Calculated properties

Calculations on substitutional Co on the Al site (Co(Al)) in wurtzite AlN (P63mc, No. 186) (charge +1, spin 5/2, about C3v symmetry, nucleus: Al with 4 N at 1.89 Å, 4.99 Å from the atom with the most spin) with HSE06 (remark: the isotropic part lacks core polarization) yield a smallest-magnitude principal component of A(²⁷Al) of 0.03 MHz, an intermediate-magnitude principal value of the ²⁷Al hyperfine tensor of 0.03 MHz and a largest-magnitude principal value of the ²⁷Al hyperfine tensor of 0.52 MHz.
With r2SCAN, we obtain for a Si dangling bond (backed by three C) with added SH near the interface of SiO2 on the polar faces of 4H-SiC (model 3) (in the 4H-SiC, 0.7 Å away from interface 1 with SiO2, Si face (0001)) (remark: one site in one model; one charge is only metastable; a lower structure may be missing; the carrier is trapped on other atoms nearby; its depth differs with its charge; the same calculation in HSE06 missed its lab check) a thermodynamic transition level ε(0/-1) relative to the 4H-SiC valence band maximum of 2.95 eV.
With r2SCAN, we obtain for Os on Zn's site in wurtzite ZnO (P63mc) (in its lowest form at each charge) (remark: not checked against measurements) a relaxation volume ΔV_rel of the +2 charge state, Fermi energy at the valence band edge of 11.9 Å3, a relaxation volume for q = +2, E_F at the CBM of 15.2 Å3, a rate of change of the formation energy with equibiaxial tensile strain in (001), charge +2, Fermi level at the top of the valence band of -176 meV/% and a strain coefficient of the formation energy for uniaxial stress along [100], tension positive, charge state q = +2, E_F = VBM of -46 meV/%.
With HSE06 on r2SCAN geometries, we obtain for a Ga atom (bonded to 5 O; 3.15 Å from the defect) at interstitial H (charge -1; as H on metal; nearest metals Ga at 1.7 Å, In at 1.9 Å, Ga at 3.1 Å, Ga at 3.2 Å and In at 3.2 Å) in amorphous indium-gallium oxide (1:2 In:Ga) (remark: such values missed their lab check; a learned potential made the glass; usually not the lowest form at this charge; includes a lasting rearrangement of the glass; the sign means little, as η is near 1) a ⁷¹Ga NMR quadrupolar coupling parameter C_Q of -8.1 MHz.
With r2SCAN ΔSCF on r2SCAN+rVV10 geometries, we obtain for a C atom (in C5H5Mg; bonded to H and 2 C, and to N of the surface) of reacted MgCp2 (split into C5H5Mg (on N and Si) and C5H5 (on Si)) on bare (0001)-oriented β-Si3N4 surface (adsorption density 0.67 nm⁻²) (remark: not checked against measurements; the surface is metastable, as it has a lower form; other products may be lower) a ΔE_B(C 1s) relative to C bound to H, 2 C and Mg in the free Mg(C5H5)2 molecule of 1.61 eV, a C 1s initial-state shift with respect to C bound to H, 2 C and Mg in the gas-phase MgCp2 molecule of 2.83 eV and a carbon 1s shift, final-state (screening) part, relative to C bonded to H, 2 C and Mg in gaseous magnesocene of -1.22 eV.
With TASK, we obtain for a V_O–H complex near the interface of Al2O3 with In-terminated InAs(001) (0.4 Å into the amorphous Al2O3 from interface 1, the upper cation-terminated (001) face of InAs against Al2O3) (remark: one site in one model; shallow levels aren't counted; includes a wider rearrangement of the stack) a q (E_VBM ≤ E_F ≤ E_CBM, InAs) of 1 e.
With r2SCAN on HSE06 geometries, we obtain for Zn on Ga's site next to a vacancy of N in wurtzite GaN (P63mc) (charge +1, spin 1/2, about Cs symmetry, nucleus: Ga with 3 N at 1.90 Å, with the most spin, mean of 2 alike) (remark: this charge is never the stable one) a nuclear quadrupole coupling constant (NQCC) of gallium-69 of 73.9 MHz and a spin density integrated over the atom's Voronoi cell of 0.180 electrons.
Calculations on interstitial Ga in amorphous Ni50Ta50 (initially placed in the largest voids and relaxed, averaged over sites) with r2SCAN (remark: not checked against measurements; a learned potential made the glass; some hops end in hardly any well) yield a solution energy at the saddle point of the lowest-barrier hop, relative to bulk Ga of 1.35 eV.
With RPBE on r2SCAN geometries, we obtain for substitutional Fe on the vanadium site (Fe(V)) in V2AlC (P63/mmc, No. 194) a local magnetic moment on Fe of 1.75 μB.
Calculations on O2* on O-precovered Rh(211), 7.5 O nm⁻² (simulation cell of 1.07 nm² in the surface plane) with rev-vdW-DF2 (remark: this method missed its lab check on clean surfaces; an adsorbed state may be short-lived; it may split as it lands) yield a change in E_ads with respect to the pristine surface (positive = less strongly bound) of 0.95 eV.
With ωB97M(2) with measured sublimation enthalpies, we obtain for the reaction Ru(EtCp)(dmpd)(g) + 15 O2(g) → Ru(s) + 14 CO2(g) + 8 H2(g) + 2 H2O(g) (dmpd: 2,4-dimethylpentadienyl) (remark: the same calculation in ωB97M-V missed its lab check) a heat of reaction at 298 K (ΔH) of -61.86 eV.
With HSE06, we obtain for oxygen vacancy near the a-La2O3/a-HfO2 interface (2.2 Å from interface 2 in a-HfO2, coordinated by 4 Hf) (remark: one site in one model; shallow levels aren't counted; the defect moves or rebonds away from this site; a lower structure may be missing) an equilibrium trap charge state with E_F at E_v of a-La2O3 of 2 e and a stable charge state with the Fermi level at the conduction band minimum of a-La2O3 of -2 e.
With HSE06, we obtain for a regular Si-N bond near the interface of Si4O5N2 on Si(001) (0.9 Å into the Si from interface 1, total charge 0, reaction: Si-N + H2 → Si-H + H-N) (remark: one path at one site in one model; not checked against measurements) an energy change from the isolated neutral site and gaseous H2 to the initial state of 1.62 eV, a transition-state energy relative to the isolated neutral site and gas-phase H2 of 3.05 eV and an E_FS relative to neutral site + H2(g) of 0.84 eV.
Calculations on V_O–2H complex near the interface of a-ZrO2 on a-Al2O3 (0.1 Å from interface 1 on the amorphous Al2O3 side) with HISS (remark: one site in one model; includes a wider rearrangement of the stack; a lower structure may be missing; not checked against measurements) yield a total binding energy with respect to 2 isolated H atoms (positive = stable), with the charge state held at +2 of 4.52 eV.
With PBEsol, we obtain for o-ZrO2 (Pca2₁, polar) (on a (011) polar-phase template at +2% epitaxial strain, each phase in its own minimum-energy orientation) (remark: not checked against measurements) a short lattice constant of the pseudocubic cell of 5.054 Å, an intermediate pseudo-cubic cell parameter of 5.087 Å and a longest pseudocubic axis of 5.362 Å.
Calculations on Cu diffusion along the coincidence interface of Rh(111) with N-terminated TiN(111) (matched at 16:13 surface cells, rotated by 13.9°, TiN strained by -0.4% and -0.4%) with RPBE (remark: the same calculation in r2SCAN missed its lab check; an idealized interface) yield an E_m of the substitutional Cu–Rh vacancy pair along [-101] of 1.38 eV and an E_m of the substitutional Cu–Rh vacancy pair along [1-21] of 1.38 eV.
With LAK on r2SCAN geometries, we obtain for an O atom (bonded to 4 In at 2.10 to 2.43 Å) in amorphous In2O3 (defect-free, quenched sample 5) (remark: such values missed their lab check; a learned potential made the glass) a C_Q(¹⁷O) of -2.73 MHz.
Calculations on the reaction Si3H8* → SiH3SiH2* + SiH3* on Si-terminated tetragonal MoSi2(112) precovered with 3.6 (Cp) per nm² (simulation cell of 1.65 nm² in the surface plane) with rev-vdW-DF2 (remark: this method missed its lab check on clean surfaces' barriers; the barrier may be too high, as the path starts above the reactants' lowest state; the layer rearranges into a higher form than its reference, and a lower one may exist; the search may have missed a lower arrangement of the layer; the clean surface's cell may differ in width) yield a coverage-induced shift of the transition-state energy from its clean-surface value, both relative to the gas phase of 1.26 eV.
Calculations on substitutional Rh on the Hf site (Rh(Hf)) in HfB2 (P6/mmm, No. 191) with r2SCAN (remark: not checked against measurements; may not be converged with the cell's size) yield a heat of solution of rhodium (references: bulk Rh and bulk Hf) of 4.87 eV.
With r2SCAN+rVV10, we obtain for a surface O atom (bonded to Si, and to Y of the adsorbate; accepting an H bond from O; 0.3 Å below the adsorbate-free surface's top heavy atom) beside the adsorbed product of the step O-H* + YCp3 → O-Y(C5H5)2* + CpH on α-cristobalite SiO2(101) with 4.9 Q³ silanols/nm² (adsorption density 0.61 nm⁻²) (remark: the product may have lower forms) an O–Si bond length of 1.59 Å, a r(O_surf–Y_ads) of 2.20 Å and a H-bond distance as acceptor, measured to the H on the donor O of 2.16 Å.
With r2SCAN, we obtain for PtAl2 (Fm-3m) (fluorite-type structure, under a constant hydrostatic pressure of 4 GPa, in tension along [100], other stresses relaxed, stress and strain counted from the hydrostatic state) (remark: past the first instability in r2SCAN) a strain enthalpy at 55% tensile strain of 1113.5 meV per atom, a strain enthalpy at 57.5% tensile strain of 1197.8 meV per atom, a strain enthalpy at 60% tensile strain of 1281.1 meV per atom and a strain enthalpy at 62.5% tensile strain of 1362.8 meV per atom.
Calculations on the band of the Ge-C stretch of CH3 bonded to Ge (mixed with the twist of GeH2 bonded to C and Si; 2 modes per cell) at the reacting site after the step GeH3CH3(g) → GeH2CH3* + H* (at the two atoms of one dimer (bare Si and bare Si)) on clean Si(001)-(2×1) surface (lateral cell size 2.4 nm²) with PBEsol (remark: the product may have lower forms) yield a bond length averaged over the stretching bonds of 1.950 Å.
Calculations on an O atom (bonded to 2 Ga and 1 Zn; 2.79 Å from the defect) at an O vacancy holding one H (charge +1; as H on metal; the missing O was bonded to 3 Ga; nearest metals Ga at 1.6 Å, Ga at 1.9 Å, Ga at 3.0 Å, Ga at 3.2 Å and Ga at 3.6 Å) in amorphous Ga-Zn oxide (Ga:Zn = 5:1) with r2SCAN (remark: such values missed their lab check; a learned potential made the glass; includes a lasting rearrangement of the glass) yield a C_Q(¹⁷O) of -6.12 MHz and a η (EFG) of 0.49.
With RPBE//rev-vdW-DF2, we obtain for the reaction CH4* → CH3* + H* on Ni-terminated δ-Ni2Si(100) (axes b < a < c) precovered with 7.6 CH3 per nm² (1.05 nm² cell) (remark: the layer rearranges into a higher form than its reference, and a lower one may exist; the search may have missed a lower arrangement of the layer) an activation barrier relative to the adsorbed reactant of 2.65 eV, a reverse reaction barrier with respect to separately adsorbed products of 0.24 eV, an E_TS − E(gas-phase reactant) of 2.70 eV and a coverage-induced shift of the transition-state energy from its clean-surface value, both relative to the gas phase of 1.70 eV.
With HSE06, we obtain for Ta at an interstitial site (Ta(i)) in cubic GaAs (charge +1, spin 1, about C3v symmetry, nucleus: Ga with 4 As at 2.38 to 2.55 Å and 1 Ta at 2.69 Å, 2.69 Å from the atom with the most spin, mean of 3 alike) a spin density integrated over the atom's Voronoi cell of 0.045 electrons, a site-projected net spin of s character (PAW sphere) of -0.004 electrons, a p-projected spin magnetization within the atom's PAW sphere of 0.001 electrons and a N_d↑ − N_d↓ in the atom's PAW sphere of 0.030 electrons.
Calculations on Br at an interstitial site (Br(i)) in anatase TiO2 (I41/amd, No. 141) (in the energetically most favorable arrangement on its migration route) with r2SCAN (remark: not checked against measurements) yield a relaxation volume ΔV_rel of the -1 charge state, Fermi energy at the valence band edge of 20.7 Å3 and a relaxation volume for q = -1, E_F at the CBM of 21.3 Å3.
Calculations on the band of the antisymmetric N-C stretch of CH3 bonded to N (mixed with the rock of CH3 bonded to N; the lower in wavenumber of 2 such; one mode per cell) at the reacting site after the step SiMe3(NMe2) → SiMe3* + NMe2* on bare Cu(111) (0.9 nm² cell) with r2SCAN+rVV10 (remark: not checked against measurements; the product may have lower forms) yield an integrated IR absorption intensity per cell, polarised along the surface normal of 0.0 km/mol.
Calculations on F-43m ZnTe containing 5.6×10²⁰ cm⁻³ of P_Te defects (3.12% of Te sites) (without spin-orbit coupling, r2SCAN+rVV10 cell size and shape kept as before doping, periodically spaced neutral dopants) with r2SCAN (remark: the same calculation in HSE06 missed its lab check) yield a Burstein–Moss shift of the undoped host at the same hole concentration in the rigid-band approximation of 0.290 eV, a conductivity effective mass of the undoped host with the same number of holes in the rigid-band model of 0.522 mₑ and a bare plasma energy for the same number of holes in the rigid bands of the undoped host of 1.21 eV.
With r2SCAN+rVV10//rev-vdW-DF2, we obtain for the reaction Zr(N(CH3)2)3Cp(g) + Si2Cl6(g) + 4 H2(g) → ZrSi2(s) + 3 CH3NCH2(g) + 5/2 C2H4(g) + 6 HCl(g) (remark: this method missed its lab check, putting depositions too far uphill) an E_elec(products) − E_elec(reactants) of 9.08 eV, a ΔG_rxn (200 °C, each gas at 1 bar) of 4.63 eV, a ΔG_rxn (300 °C, each gas at 1 bar) of 3.75 eV and a ΔG_rxn (400 °C, each gas at 1 bar) of 2.88 eV.
Calculations on a regular Ge-Ge bond decorated with 2 F near the Ge(001)/GeO2 interface (1.1 angstroms inside the germanium from interface 1) with HSE06 (remark: one site in one model) yield a net spin magnetic moment in charge state +2 of 0.00 μB.
Calculations on the reaction Cu(Me-amd)* + H* → Cu* + HMe-amd* on Al/Cu-terminated θ-CuAl2(101) (HMe-amd: N,N'-dimethylacetamidine, Me-amd: N,N'-dimethylacetamidinate) with rev-vdW-DF2 (remark: this method missed its lab check) yield a transition-state energy relative to the separately adsorbed reactants of 1.31 eV.
Calculations on an orthorhombic (Pca2_1) ZrO2(111) ferroelectric capacitor with Ru(0001) electrodes at zero bias (6 cation planes thick, hcp Ru strained to fit the film, abrupt single-domain model, polarization counted from cubic fluorite, with 1/2 H added for each outermost cation at its top interface, polarized toward the top interface) with r2SCAN+rVV10 (remark: not checked against measurements) yield a normalized out-of-plane polarization P/P_bulk in the middle of the film of 109 %.